Calculated properties

## ThNiIn in P-62m, Pt substituting for Ni (next to 3 In and 6 Th), 11.1% Pt
DFT-PBEsol results
D(E) averaged from about 0.4 eV below to about 0.4 eV above E$_{F}$: 0.614 states/eV per atom

## YCu2Er in Fm-3m
DFT-r2SCAN results
D(E) averaged from about 0.4 eV below to about 0.4 eV above E$_{F}$: 0.938 states/eV per atom
spin polarization near E$_{F}$: -39.39 %
largest local magnetic moment (spin contribution): 2.863 μB

## NbSSe, point defect $\mathrm{Bi_{Nb}}$ in a sheet, Bi doping level: 8.33%
DFT-PBEsol results
D(E) averaged from about 0.4 eV below to about 0.4 eV above E$_{F}$: 0.552 states/eV per atom

## lanthanum titanium trioxide (LaTiO$_{3}$) in R$\bar{3}$c
SCAN results
D(E) averaged from about 0.4 eV below to about 0.4 eV above E$_{F}$: 0.439 states/eV per atom